According to r2SCAN, the (100) surface of TaNbP2 (space group Imm2) (9.9 Å film) has a work function of 4.7 eV.

According to PBE, a neutral Ga monovacancy in a sheet of GaSe (Se-rich case, periodic cell with 36 atoms) has a formation energy of 1.7 eV.